Relaxed structures from a DFT study of Ta on Ga's site in Ga7AlAs8 (F-43m)

They can include metastable forms and reference structures, such as a clean host or a free molecule. Learned potentials proposed many of the starting structures, and made any amorphous part.

A periodic cell (Al8As64Ga55Ta, charge +2), relaxed in r2SCAN:
128
Lattice="-11.3396 0 11.3396 0 11.3396 11.3396 -11.3396 11.3396 0" pbc="T T T"
As -1.429 1.436 1.429
As -4.264 4.265 1.431
As -7.081 7.081 1.428
As -9.899 9.904 1.438
As -4.263 1.43 4.262
As -7.084 4.257 4.252
As -1.431 4.265 4.263
As -9.909 7.08 4.259
As -4.255 7.087 4.254
As -12.759 9.926 4.27
As -7.078 9.908 4.26
As -9.924 12.76 4.274
Al -5.668 5.669 5.668
Ga -8.509 8.509 5.685
Al -11.339 11.341 5.687
Ga -14.17 14.169 5.685
As -7.08 1.432 7.08
As -9.905 4.26 7.078
As -4.253 4.257 7.084
As -12.754 7.092 7.088
As -7.082 7.086 7.081
As -1.428 7.08 7.079
As -15.587 9.925 7.088
As -9.922 9.927 7.092
As -4.262 9.908 7.076
As -12.752 12.756 7.092
As -7.088 12.759 7.087
As -9.92 15.591 7.086
Ga -8.507 5.688 8.508
Ga -11.339 8.511 8.507
Ga -5.685 8.508 8.509
Ga -14.168 11.34 8.507
Ga -8.507 11.344 8.507
Ga -16.991 14.17 8.508
Ga -11.335 14.173 8.506
Ga -14.169 16.994 8.509
As -9.906 1.438 9.904
As -12.757 4.276 9.922
As -7.078 4.26 9.906
As -15.587 7.092 9.919
As -9.924 7.095 9.924
As -4.26 7.079 9.91
As -18.403 9.924 9.917
As -12.754 9.926 9.922
As -7.092 9.927 9.922
As -1.437 9.905 9.898
As -15.584 12.755 9.925
As -9.922 12.758 9.922
As -4.274 12.76 9.923
As -12.753 15.587 9.923
As -7.087 15.591 9.92
As -9.92 18.405 9.918
Al -11.34 5.692 11.339
Ga -14.169 8.509 11.335
Ga -8.507 8.511 11.339
Al -16.987 11.338 11.338
Ga -11.338 11.342 11.337
Al -5.687 11.341 11.338
Ga -14.169 14.172 11.339
Ga -8.506 14.173 11.335
Al -11.338 16.992 11.337
Ta -11.334 22.671 11.336
Ga -19.797 14.223 11.388
Ga -17.01 17.009 11.354
Ga -14.221 19.799 11.387
As -9.922 4.276 12.757
As -12.755 7.095 12.755
As -7.088 7.092 12.754
As -15.582 9.924 12.755
As -9.923 9.926 12.753
As -4.27 9.925 12.758
As -18.4 12.759 12.754
As -12.754 12.758 12.753
As -7.092 12.756 12.752
As -15.589 15.591 12.754
As -9.923 15.587 12.752
As -12.757 18.405 12.755
Ga -14.17 5.687 14.17
Ga -16.993 8.509 14.167
Ga -11.336 8.51 14.169
Ga -14.169 11.343 14.168
Ga -8.507 11.34 14.168
Ga -19.793 11.393 14.224
Ga -22.633 14.225 14.221
Ga -17 14.189 14.186
Ga -11.339 14.173 14.168
Ga -5.686 14.169 14.17
Ga -19.831 17.02 14.183
Ga -14.186 17.001 14.186
Ga -8.509 16.994 14.168
Ga -17.017 19.835 14.183
Ga -11.39 19.797 14.221
Ga -14.218 22.639 14.217
As -9.919 7.092 15.587
As -12.756 9.924 15.582
As -7.088 9.925 15.587
As -15.588 12.759 15.588
As -9.925 12.755 15.584
As -18.422 15.599 15.594
As -12.754 15.59 15.589
As -15.593 18.428 15.592
Ga -14.168 8.509 16.993
Al -11.339 11.338 16.986
Ga -17.008 11.359 17.006
Ga -19.83 14.188 17.015
Ga -14.186 14.188 17
Ga -8.507 14.169 16.99
Ga -22.661 17.013 17.008
Al -17.006 17.012 17.005
Ga -11.354 17.01 17.009
Ga -19.83 19.834 16.998
Ga -14.183 19.835 17.016
Ga -17.011 22.665 17.011
As -9.918 9.924 18.403
As -12.754 12.757 18.4
As -15.594 15.599 18.421
As -18.421 18.423 18.42
Ga -14.225 11.391 19.792
Ga -17.015 14.188 19.83
Ga -11.389 14.224 19.795
Ga -19.829 17.001 19.829
Ga -14.183 17.019 19.83
Ga -22.627 19.799 19.794
Ga -16.998 19.833 19.828
Ga -19.799 22.633 19.799
Ga -14.222 14.225 22.634
Ga -19.795 19.799 22.624
Ga -17.009 17.014 22.66

A periodic cell (Al8As64Ga55Ta, atomic moments summing to 1.3 μB), relaxed in r2SCAN:
128
Lattice="-11.3396 0 11.3396 0 11.3396 11.3396 -11.3396 11.3396 0" pbc="T T T"
As -4.263 4.261 1.421
As -7.078 7.076 1.42
As -1.452 1.45 1.452
As -9.889 9.887 1.454
Ga -11.336 14.193 2.855
As -4.265 1.419 4.264
As -7.087 4.254 4.254
As -1.422 4.261 4.263
As -9.922 7.076 4.264
As -4.255 7.086 4.255
As -12.758 9.922 4.257
As -7.079 9.919 4.263
As -9.925 12.755 4.258
Al -5.67 5.669 5.67
Ga -8.506 8.504 5.675
Al -11.341 11.338 5.671
Ga -14.176 14.174 5.676
Ga -8.505 14.173 5.668
Ga -11.336 17.008 5.67
As -7.079 1.42 7.079
As -9.92 4.26 7.08
As -4.255 4.254 7.087
As -12.759 7.087 7.088
As -7.085 7.085 7.085
As -1.42 7.076 7.078
As -15.592 9.92 7.089
As -9.924 9.923 7.087
As -4.263 9.919 7.079
As -12.756 12.755 7.086
As -7.088 12.758 7.088
As -9.921 15.59 7.089
Ga -8.505 5.675 8.505
Ga -11.338 8.504 8.504
Ga -5.675 8.504 8.506
Ga -14.176 11.341 8.505
Ga -8.505 11.337 8.505
Ga -17.005 14.173 8.505
Ga -11.342 14.174 8.505
Ga -5.668 14.174 8.505
Ga -14.175 17.005 8.506
Ga -8.506 17.012 8.505
Ga -11.337 19.824 8.486
As -9.888 1.453 9.888
As -12.759 4.258 9.923
As -7.08 4.26 9.919
As -15.593 7.088 9.921
As -9.925 7.086 9.925
As -4.264 7.076 9.921
As -18.424 9.922 9.924
As -12.758 9.921 9.922
As -7.087 9.923 9.924
As -1.454 9.887 9.888
As -15.594 12.755 9.925
As -9.923 12.756 9.923
As -4.259 12.755 9.925
As -12.757 15.592 9.924
As -7.089 15.591 9.92
As -9.925 18.421 9.924
Al -11.341 5.669 11.34
Ga -14.176 8.504 11.342
Ga -8.505 8.503 11.338
Al -17.009 11.338 11.34
Ga -11.34 11.339 11.34
Al -5.671 11.338 11.34
Ga -19.826 14.193 11.346
Ga -14.175 14.174 11.339
Ga -8.505 14.174 11.342
Ga -2.855 14.193 11.336
Ga -17.012 17.007 11.345
Al -11.341 17.008 11.34
Ga -5.671 17.008 11.335
Ga -14.195 19.824 11.345
Ga -8.487 19.825 11.336
Ta -11.339 22.675 11.339
As -9.924 4.258 12.758
As -12.756 7.085 12.756
As -7.088 7.087 12.759
As -15.594 9.923 12.757
As -9.922 9.921 12.758
As -4.258 9.922 12.758
As -18.422 12.755 12.756
As -12.758 12.756 12.758
As -7.086 12.754 12.755
As -15.593 15.59 12.76
As -9.925 15.592 12.756
As -12.757 18.421 12.757
Ga -14.176 5.674 14.175
Ga -17.006 8.504 14.174
Ga -11.342 8.503 14.176
Ga -19.826 11.343 14.194
Ga -14.176 11.337 14.175
Ga -8.505 11.341 14.176
Ga -17.013 14.174 14.175
Ga -11.339 14.174 14.175
Ga -5.676 14.174 14.175
Ga -19.845 17.007 14.176
Ga -14.175 17.01 14.175
Ga -8.506 17.005 14.175
Ga -17.008 19.843 14.176
Ga -11.345 19.824 14.195
Ga -14.196 22.675 14.195
As -9.922 7.087 15.593
As -12.758 9.923 15.593
As -7.089 9.92 15.592
As -15.593 12.758 15.593
As -9.926 12.755 15.594
As -18.426 15.593 15.595
As -12.76 15.591 15.593
As -15.595 18.424 15.594
Ga -14.175 8.504 17.006
Ga -17.01 11.344 17.01
Al -11.341 11.338 17.009
Ga -14.176 14.174 17.013
Ga -8.505 14.174 17.005
Al -17.01 17.008 17.01
Ga -11.345 17.007 17.011
Ga -19.845 19.843 17.013
Ga -14.176 19.843 17.008
Ga -17.011 22.674 17.011
As -9.924 9.922 18.423
As -12.756 12.755 18.421
As -15.595 15.593 18.426
As -18.425 18.424 18.425
Ga -14.195 11.344 19.825
Ga -11.346 14.193 19.826
Ga -14.177 17.007 19.844
Ga -17.013 19.843 19.845
Ga -19.826 22.674 19.826

A periodic cell (Al8As64Ga55Ta, charge +1, atomic moments summing to 0.7 μB), relaxed in r2SCAN:
128
Lattice="-11.3396 0 11.3396 0 11.3396 11.3396 -11.3396 11.3396 0" pbc="T T T"
As -4.255 4.257 1.425
As -7.085 7.085 1.424
As -1.428 1.438 1.461
As -9.907 9.902 1.462
As -7.083 4.258 4.247
As -4.256 7.086 4.249
As -4.263 1.425 4.265
As -1.426 4.267 4.269
As -9.915 7.079 4.264
As -12.758 9.924 4.266
As -7.079 9.916 4.263
As -9.921 12.761 4.267
Al -5.669 5.671 5.667
Ga -8.507 8.507 5.681
Al -11.338 11.341 5.678
Ga -14.173 14.173 5.682
As -7.079 1.427 7.072
As -9.911 4.264 7.069
As -4.254 4.257 7.086
As -12.758 7.09 7.085
As -7.082 7.086 7.084
As -1.426 7.079 7.073
As -15.59 9.921 7.087
As -9.923 9.926 7.09
As -4.26 9.915 7.073
As -12.753 12.756 7.09
As -7.086 12.761 7.087
As -9.918 15.593 7.087
Ga -8.509 5.682 8.503
Ga -11.339 8.507 8.504
Ga -5.678 8.51 8.505
Ga -14.173 11.34 8.504
Ga -8.505 11.342 8.504
Ga -16.999 14.17 8.504
Ga -11.337 14.175 8.504
Ga -14.169 17.001 8.505
As -9.909 1.44 9.872
As -12.754 4.264 9.92
As -7.086 4.255 9.908
As -15.591 7.088 9.919
As -9.925 7.091 9.924
As -4.255 7.085 9.912
As -18.416 9.927 9.921
As -12.756 9.924 9.921
As -7.09 9.925 9.922
As -1.432 9.903 9.871
As -15.589 12.756 9.924
As -9.921 12.758 9.921
As -4.261 12.757 9.925
As -12.754 15.59 9.923
As -7.085 15.594 9.919
As -9.924 18.419 9.924
Al -11.339 5.679 11.338
Ga -14.173 8.506 11.337
Ga -8.504 8.505 11.338
Al -16.999 11.34 11.339
Ga -11.338 11.341 11.337
Al -5.678 11.34 11.337
Ga -14.173 14.176 11.338
Ga -8.504 14.176 11.336
Ga -17.01 17.008 11.342
Al -11.339 17.001 11.337
Ga -19.822 14.2 11.364
Ga -14.198 19.822 11.363
As -7.089 12.756 12.75
As -9.924 4.263 12.756
As -12.754 7.091 12.752
As -7.084 7.087 12.754
As -15.587 9.925 12.753
As -9.921 9.923 12.753
As -4.26 9.926 12.754
As -18.417 12.756 12.751
As -12.756 12.759 12.753
As -15.593 15.595 12.755
As -9.923 15.59 12.752
As -12.755 18.419 12.751
Ga -14.169 5.681 14.172
Ga -17.001 8.511 14.17
Ga -11.337 8.506 14.17
Ga -14.173 11.343 14.17
Ga -8.504 11.34 14.17
Ga -19.812 11.366 14.208
Ga -22.657 14.212 14.214
Ga -17.008 14.181 14.174
Ga -11.339 14.175 14.17
Ga -5.678 14.169 14.171
Ga -19.837 17.012 14.175
Ga -14.178 17.009 14.174
Ga -8.51 17.002 14.17
Ga -17.011 19.841 14.175
Ga -11.365 19.812 14.21
Ga -14.205 22.658 14.209
As -9.917 7.09 15.588
As -12.756 9.924 15.583
As -7.089 9.92 15.588
As -15.591 12.762 15.588
As -9.924 12.756 15.585
As -18.422 15.597 15.59
As -12.759 15.592 15.588
As -15.596 18.423 15.589
Ga -14.172 8.506 16.993
Al -11.34 11.339 16.994
Ga -17.008 11.353 17.007
Ga -19.835 14.184 17.011
Ga -14.182 14.184 17.005
Ga -8.504 14.174 16.991
Ga -22.666 17.014 17.009
Al -17.008 17.01 17.007
Ga -11.35 17.01 17.006
Ga -19.836 19.838 17.007
Ga -14.182 19.837 17.009
Ga -17.011 22.668 17.009
As -9.921 9.924 18.41
As -12.756 12.758 18.406
As -15.595 15.597 18.424
As -18.422 18.423 18.425
Ga -14.207 11.366 19.806
Ga -17.009 14.181 19.839
Ga -11.363 14.212 19.801
Ga -19.839 17.01 19.84
Ga -14.179 17.012 19.838
Ga -22.653 19.811 19.805
Ga -17.007 19.84 19.839
Ga -19.813 22.657 19.807
Ga -19.818 19.822 22.65
Ta -11.339 11.337 22.674
Ga -14.197 14.201 22.652
Ga -17.009 17.012 22.67

A periodic cell (Al4As32Ga27Ta, charge +2), relaxed in HSE06 with forces of up to 0.10 eV/Å left:
64
Lattice="0 11.3396 0 -11.3396 0 0 0 0 11.3396" pbc="T T T"
Ga -8.469 2.871 0.046
Al -0.008 5.666 0.004
Ga -2.876 8.464 0.031
Al -5.674 11.332 0.004
Ta -0.045 11.295 0.041
As -7.068 1.42 1.415
As -1.443 1.473 1.438
As -9.92 4.272 1.415
As -4.255 4.26 1.421
As -7.08 7.085 1.421
As -1.418 7.076 1.414
As -9.867 9.897 1.438
As -4.264 9.922 1.414
Ga -5.667 2.847 2.837
Ga -8.493 5.672 2.836
Ga -2.843 5.677 2.839
Ga -5.662 8.497 2.839
Ga -8.46 0.057 2.878
Ga -11.283 2.879 2.878
Ga -0.035 8.463 2.872
Ga -2.876 11.305 2.872
As -1.424 4.259 4.25
As -9.927 1.412 4.274
As -4.261 1.426 4.258
As -7.084 4.256 4.25
As -9.914 7.078 4.257
As -4.262 7.078 4.257
As -7.081 9.915 4.25
As -1.418 9.921 4.26
Ga -5.676 0 5.672
Ga -8.497 2.843 5.662
Ga -2.84 2.847 5.663
Al -5.674 5.665 5.67
Ga 0 5.663 5.672
Ga -8.493 8.499 5.663
Ga -2.844 8.496 5.657
Al -0.008 11.332 5.67
As -7.093 1.428 7.088
As -1.419 1.42 7.064
As -9.911 4.247 7.089
As -4.254 4.256 7.08
As -7.084 7.085 7.08
As -1.425 7.085 7.075
As -9.92 9.921 7.064
As -4.255 9.915 7.076
Ga -2.883 0.057 8.456
Ga -5.667 2.843 8.492
Ga -0.049 2.871 8.465
Ga -8.497 5.673 8.493
Ga -2.841 5.673 8.489
Ga -11.283 8.457 8.455
Ga -5.667 8.499 8.489
Ga -8.469 11.29 8.465
As -4.278 1.412 9.923
As -7.093 4.247 9.907
As -1.419 4.272 9.916
As -9.928 7.062 9.923
As -4.262 7.078 9.911
As -7.068 9.92 9.916
As -1.443 9.897 9.862
As -9.955 1.385 9.952
Ga -2.883 2.88 11.278
Ga -5.677 5.663 11.336
Ga -8.46 8.457 11.278

A periodic cell (Al4As32Ga27Ta, charge +1, net moment 1 μB), relaxed in HSE06 with forces of up to 0.12 eV/Å left:
64
Lattice="0 11.3396 0 -11.3396 0 0 0 0 11.3396" pbc="T T T"
Ga -8.483 2.859 0.003
Ga -2.876 8.462 0.005
Ta -0.031 11.303 0.013
As -7.075 1.428 1.404
As -1.434 1.481 1.423
As -9.91 4.267 1.407
As -4.258 4.268 1.414
As -7.075 7.083 1.415
As -1.418 7.077 1.402
As -9.879 9.887 1.434
As -4.26 9.922 1.401
Ga -8.475 0.04 2.849
Ga -5.663 2.84 2.829
Ga -8.499 5.676 2.832
Ga -2.838 5.681 2.833
Ga -5.66 8.504 2.832
Ga -2.854 11.32 2.84
Ga -11.303 2.873 2.854
Ga -0.019 8.472 2.851
As -4.249 1.42 4.247
As -7.083 4.254 4.242
As -1.421 4.261 4.249
As -7.086 9.918 4.244
As -1.409 9.928 4.244
As -9.93 1.411 4.254
As -9.918 7.083 4.254
As -4.264 7.077 4.255
Ga -2.836 8.504 5.646
Ga -8.503 2.837 5.653
Ga -2.828 2.835 5.663
Al -5.677 5.663 5.669
Ga -0.001 5.67 5.664
Ga -8.506 8.51 5.665
Ga -5.668 11.337 5.661
Al -0.004 11.336 5.666
As -7.088 1.422 7.074
As -1.408 1.418 7.078
As -9.915 4.255 7.071
As -4.249 4.25 7.074
As -7.086 7.093 7.074
As -1.422 7.089 7.068
As -9.925 9.931 7.078
As -4.247 9.918 7.073
Ga -2.862 0.038 8.477
Ga -5.668 2.838 8.49
Ga -0.016 2.864 8.476
Ga -8.499 5.672 8.489
Ga -2.838 5.674 8.486
Ga -11.307 8.473 8.473
Ga -5.667 8.505 8.49
Ga -8.484 11.323 8.48
As -9.93 1.429 9.931
As -4.269 1.419 9.922
As -7.084 4.256 9.906
As -1.421 4.267 9.907
As -9.921 7.068 9.92
As -4.269 7.07 9.908
As -7.077 9.921 9.91
As -1.46 9.872 9.888
Ga -2.866 2.872 11.304
Ga -5.678 5.664 11.33
Al -0.004 5.662 11.334
Ga -8.473 8.474 11.306
Al -5.677 11.336 11.334

A periodic cell (Al4As32Ga27Ta, net moment 2 μB), relaxed in HSE06:
64
Lattice="0 11.3396 0 -11.3396 0 0 0 0 11.3396" pbc="T T T"
Al -0.009 5.665 0.004
Al -5.675 11.331 0.004
Ta -0.008 11.332 0.003
As -7.086 1.417 1.411
As -9.923 4.254 1.411
As -4.26 4.262 1.414
As -7.077 7.08 1.415
As -1.419 7.09 1.414
As -4.249 9.921 1.414
As -1.454 1.45 1.45
As -9.889 9.886 1.45
Ga -8.491 0.006 2.849
Ga -11.334 2.849 2.849
Ga -5.672 2.835 2.828
Ga -8.505 5.668 2.827
Ga -2.835 5.676 2.831
Ga -5.663 8.505 2.832
Ga -2.862 0.005 2.857
Ga -11.334 8.478 2.857
As -7.087 4.253 4.247
As -1.418 9.921 4.244
As -9.934 1.406 4.257
As -4.269 1.424 4.266
As -1.419 4.262 4.256
As -9.916 7.071 4.266
As -4.259 7.081 4.254
As -7.078 9.921 4.256
Ga -5.677 0.002 5.673
Ga -8.508 2.831 5.656
Ga -2.832 2.835 5.669
Ga -11.338 5.663 5.673
Al -5.675 5.665 5.67
Ga -8.505 8.508 5.669
Ga -2.836 8.504 5.658
Al -0.009 11.331 5.671
As -7.084 1.427 7.078
As -1.416 1.417 7.082
As -9.912 4.256 7.078
As -4.252 4.254 7.083
As -7.086 7.087 7.083
As -1.419 7.08 7.072
As -9.923 9.924 7.082
As -4.26 9.921 7.073
Ga -8.488 0 8.484
Ga -2.854 0.006 8.487
Ga -5.662 2.831 8.504
Ga 0.001 2.852 8.484
Ga -8.509 5.678 8.504
Ga -2.832 5.668 8.501
Ga -11.335 8.486 8.487
Ga -5.673 8.508 8.501
As -9.892 1.448 9.887
As -4.261 1.407 9.929
As -7.083 4.257 9.908
As -1.416 4.254 9.919
As -9.933 7.079 9.929
As -4.271 7.07 9.912
As -7.086 9.924 9.919
As -1.455 9.885 9.884
Ga -2.853 2.848 11.331
Ga -8.488 2.852 11.335
Ga -5.678 5.662 11.334
Ga -8.492 8.486 11.33
Ga -2.862 8.478 11.33

A periodic cell (Al4As32Ga27Ta, charge -2), relaxed in HSE06:
64
Lattice="0 11.3396 0 -11.3396 0 0 0 0 11.3396" pbc="T T T"
Al -5.675 0.002 0.015
Ga -2.838 2.821 0.035
Ga -8.477 2.863 0.017
Al -11.338 5.665 0.015
Ga -5.655 5.685 0.007
Ga -8.519 8.502 0.035
As -7.085 1.414 1.437
As -1.404 1.397 1.413
As -9.926 4.255 1.437
As -4.25 4.277 1.419
As -7.063 7.09 1.419
As -1.409 7.089 1.422
As -9.943 9.936 1.413
As -4.252 9.931 1.422
Ga -2.836 0.024 2.844
Ga -5.663 2.839 2.83
Ga -8.501 5.677 2.83
Ga -2.827 5.685 2.846
Ga -11.316 8.504 2.844
Ga -5.655 8.513 2.846
Ga -0.031 2.818 2.855
Ga -8.522 11.309 2.854
As -9.926 1.414 4.27
As -4.248 1.44 4.266
As -7.08 4.26 4.253
As -1.404 4.278 4.271
As -9.9 7.092 4.266
As -4.255 7.086 4.271
As -7.063 9.936 4.271
As -1.406 9.934 4.259
Al -11.338 0.002 5.689
Ga -5.651 0.007 5.67
Ga -8.507 2.833 5.663
Ga -2.816 2.839 5.683
Ga -11.333 5.689 5.67
Al -5.671 5.669 5.684
Ga -8.501 8.524 5.683
Ga -2.826 8.514 5.665
As -7.062 1.431 7.075
As -1.419 1.414 7.102
As -9.909 4.278 7.076
As -4.244 4.258 7.096
As -7.082 7.096 7.095
As -1.403 7.094 7.079
As -9.926 9.921 7.102
As -4.246 9.937 7.078
Ga -8.473 0.005 8.485
Ga -5.654 2.833 8.523
Ga -11.335 2.866 8.486
Ga -8.507 5.686 8.523
Ga -2.817 5.676 8.507
Ga -5.664 8.523 8.507
Ga -0.03 8.506 8.546
Ga -2.834 11.31 8.546
As -4.258 1.415 9.94
As -9.843 1.497 9.856
As -7.065 4.275 9.927
As -1.418 4.258 9.935
As -9.925 7.082 9.94
As -4.255 7.085 9.907
As -7.082 9.922 9.935
As -1.4 9.94 9.979
Ta -11.279 0.06 11.302
Ga -2.841 8.499 11.326

A periodic cell (Al4As32Ga27Ta, charge +2), relaxed in DD-RSH-CAM:
64
Lattice="0 11.3396 0 -11.3396 0 0 0 0 11.3396" pbc="T T T"
Ga -8.473 2.867 0.04
Al -0.009 5.664 0.005
Ga -2.873 8.466 0.028
Al -5.675 11.331 0.005
Ta -0.051 11.289 0.046
As -7.067 1.419 1.41
As -1.439 1.473 1.434
As -9.921 4.273 1.41
As -4.255 4.26 1.421
As -7.081 7.086 1.421
As -1.415 7.076 1.411
As -9.867 9.901 1.434
As -4.263 9.925 1.411
Ga -5.667 2.846 2.836
Ga -8.494 5.673 2.836
Ga -2.842 5.678 2.838
Ga -5.662 8.498 2.838
Ga -8.461 0.057 2.877
Ga -11.283 2.878 2.877
Ga -0.031 8.466 2.869
Ga -2.873 11.309 2.869
As -1.424 4.259 4.249
As -7.081 9.915 4.25
As -9.932 1.408 4.277
As -4.261 1.426 4.257
As -7.081 4.259 4.251
As -9.914 7.079 4.257
As -4.265 7.074 4.26
As -1.415 9.925 4.259
Ga -5.677 0 5.673
Ga -8.497 2.843 5.661
Ga -2.84 2.846 5.663
Al -5.675 5.664 5.671
Ga 0 5.663 5.673
Ga -8.494 8.5 5.663
Ga -2.843 8.497 5.657
Al -0.01 11.33 5.67
As -7.094 1.429 7.089
As -1.414 1.419 7.063
As -9.911 4.246 7.09
As -4.255 4.258 7.077
As -7.081 7.084 7.077
As -1.425 7.085 7.076
As -9.921 9.926 7.063
As -4.254 9.915 7.077
Ga -2.881 0.057 8.456
Ga -5.666 2.842 8.493
Ga -0.044 2.866 8.47
Ga -8.497 5.674 8.493
Ga -2.84 5.673 8.49
Ga -11.283 8.458 8.456
Ga -5.667 8.499 8.49
Ga -8.473 11.296 8.469
As -4.281 1.408 9.928
As -7.094 4.246 9.906
As -1.415 4.273 9.917
As -9.932 7.058 9.928
As -4.261 7.078 9.911
As -7.067 9.925 9.917
As -1.439 9.9 9.861
As -9.964 1.375 9.961
Ga -2.882 2.879 11.278
Ga -5.678 5.663 11.336
Ga -8.461 8.458 11.278

A periodic cell (Al4As32Ga27Ta, charge +1, net moment 1 μB), relaxed in DD-RSH-CAM with forces of up to 0.18 eV/Å left:
64
Lattice="0 11.3396 0 -11.3396 0 0 0 0 11.3396" pbc="T T T"
Ga -8.483 2.857 0.002
Ga -2.878 8.461 0.005
Ta -0.036 11.3 0.014
As -7.072 1.426 1.402
As -1.433 1.477 1.417
As -9.913 4.269 1.404
As -4.258 4.268 1.414
As -7.074 7.083 1.415
As -1.414 7.078 1.4
As -9.874 9.895 1.423
As -4.261 9.926 1.399
Ga -8.475 0.039 2.849
Ga -5.662 2.839 2.829
Ga -8.499 5.677 2.832
Ga -2.837 5.681 2.832
Ga -5.66 8.504 2.832
Ga -0.016 8.479 2.845
Ga -2.852 11.323 2.839
Ga -11.302 2.869 2.851
As -4.25 1.419 4.247
As -7.082 4.256 4.243
As -1.421 4.259 4.247
As -7.085 9.919 4.244
As -1.407 9.931 4.243
As -9.934 1.406 4.257
As -9.919 7.086 4.252
As -4.266 7.074 4.258
Ga -2.835 8.505 5.647
Ga -8.504 2.836 5.653
Ga -2.828 2.833 5.662
Al -5.678 5.662 5.67
Ga 0 5.67 5.664
Ga -8.507 8.511 5.664
Ga -5.669 11.338 5.662
Al -0.006 11.335 5.666
As -7.089 1.422 7.074
As -1.404 1.416 7.077
As -9.916 4.253 7.074
As -4.25 4.253 7.071
As -7.084 7.091 7.071
As -1.421 7.091 7.07
As -9.926 9.935 7.076
As -4.247 9.919 7.074
Ga -2.859 0.036 8.478
Ga -5.668 2.838 8.49
Ga -0.012 2.857 8.481
Ga -8.5 5.673 8.49
Ga -2.837 5.674 8.487
Ga -11.307 8.477 8.476
Ga -5.667 8.505 8.49
Ga -8.487 11.327 8.483
As -9.932 1.418 9.944
As -4.272 1.414 9.925
As -7.085 4.255 9.905
As -1.416 4.268 9.908
As -9.926 7.066 9.924
As -4.27 7.07 9.907
As -7.075 9.926 9.91
As -1.461 9.874 9.894
Ga -2.866 2.872 11.303
Ga -5.678 5.663 11.329
Al -0.005 5.662 11.335
Ga -8.472 8.474 11.304
Al -5.677 11.335 11.335

A periodic cell (Al4As32Ga27Ta, net moment 2 μB), relaxed in DD-RSH-CAM with forces of up to 0.11 eV/Å left:
64
Lattice="0 11.3396 0 -11.3396 0 0 0 0 11.3396" pbc="T T T"
Al -0.01 5.663 0.005
Al -5.676 11.33 0.005
Ta -0.009 11.331 0.003
As -7.085 1.416 1.408
As -1.45 1.447 1.446
As -9.924 4.255 1.408
As -4.259 4.262 1.414
As -7.078 7.081 1.414
As -1.415 7.09 1.411
As -9.892 9.89 1.446
As -4.25 9.924 1.41
Ga -8.493 0.006 2.848
Ga -11.334 2.847 2.847
Ga -5.671 2.834 2.827
Ga -8.506 5.669 2.827
Ga -2.835 5.676 2.831
Ga -5.663 8.505 2.831
Ga -2.86 0.006 2.855
Ga -11.333 8.48 2.855
As -7.085 4.256 4.248
As -1.415 9.924 4.245
As -9.937 1.403 4.259
As -4.269 1.423 4.265
As -1.418 4.261 4.256
As -9.916 7.071 4.266
As -4.262 7.078 4.257
As -7.079 9.922 4.255
Ga -5.677 0.002 5.673
Ga -8.509 2.831 5.657
Ga -2.832 2.834 5.668
Ga -11.337 5.663 5.673
Al -5.676 5.663 5.671
Ga -8.506 8.508 5.669
Ga -2.835 8.505 5.658
Al -0.01 11.33 5.672
As -7.084 1.427 7.079
As -1.412 1.416 7.081
As -9.913 4.256 7.079
As -4.254 4.256 7.081
As -7.084 7.085 7.08
As -1.418 7.081 7.073
As -9.925 9.928 7.08
As -4.259 9.922 7.073
Ga -8.49 0.002 8.486
Ga -2.852 0.006 8.488
Ga -11.337 2.85 8.487
Ga -5.662 2.831 8.504
Ga -8.509 5.678 8.505
Ga -2.831 5.669 8.502
Ga -11.334 8.487 8.488
Ga -5.672 8.509 8.501
As -9.898 1.442 9.893
As -4.263 1.403 9.933
As -7.084 4.256 9.908
As -1.413 4.255 9.92
As -9.937 7.076 9.933
As -4.27 7.07 9.912
As -7.084 9.927 9.921
As -1.451 9.889 9.887
Ga -8.491 2.849 11.333
Ga -2.852 2.847 11.33
Ga -5.678 5.662 11.333
Ga -8.493 8.488 11.33
Ga -2.86 8.48 11.329

A periodic cell (Al4As32Ga27Ta, charge -2), relaxed in DD-RSH-CAM:
64
Lattice="0 11.3396 0 -11.3396 0 0 0 0 11.3396" pbc="T T T"
Al -5.676 0.001 0.015
Ga -2.839 2.819 0.034
Ga -8.477 2.863 0.019
Ga -5.654 5.686 0.006
Al 0.001 5.664 0.015
Ga -8.521 8.501 0.034
As -7.083 1.41 1.434
As -1.401 1.395 1.412
As -9.93 4.257 1.434
As -4.248 4.277 1.418
As -7.063 7.092 1.418
As -1.406 7.087 1.418
As -9.945 9.938 1.412
As -4.253 9.934 1.418
Ga -2.837 0.024 2.844
Ga -5.663 2.839 2.829
Ga -8.501 5.677 2.829
Ga -2.828 5.686 2.847
Ga -11.316 8.503 2.845
Ga -5.655 8.513 2.846
Ga -0.03 2.817 2.855
Ga -8.524 11.311 2.855
As -9.929 1.411 4.273
As -4.247 1.442 4.264
As -7.077 4.263 4.255
As -1.404 4.277 4.27
As -9.898 7.093 4.264
As -4.258 7.083 4.274
As -7.063 9.937 4.27
As -1.403 9.938 4.261
Ga -5.649 0.008 5.669
Al 0 0.001 5.69
Ga -8.507 2.833 5.662
Ga -2.816 2.838 5.684
Ga -11.332 5.691 5.669
Al -5.672 5.668 5.685
Ga -8.502 8.524 5.683
Ga -2.826 8.514 5.664
As -7.062 1.432 7.075
As -1.417 1.409 7.1
As -9.908 4.278 7.076
As -4.246 4.261 7.093
As -7.079 7.095 7.093
As -1.402 7.095 7.079
As -9.931 9.923 7.1
As -4.245 9.938 7.079
Ga -8.473 0.002 8.486
Ga -5.654 2.833 8.523
Ga -11.338 2.866 8.486
Ga -8.507 5.686 8.523
Ga -2.816 5.676 8.508
Ga -5.664 8.524 8.508
Ga -0.029 8.505 8.547
Ga -2.835 11.311 8.547
As -4.261 1.412 9.943
As -9.841 1.498 9.855
As -7.065 4.275 9.927
As -1.416 4.26 9.939
As -9.929 7.079 9.943
As -4.253 7.086 9.906
As -7.08 9.924 9.939
As -1.4 9.94 9.98
Ta -11.276 0.063 11.299
Ga -2.842 8.498 11.328
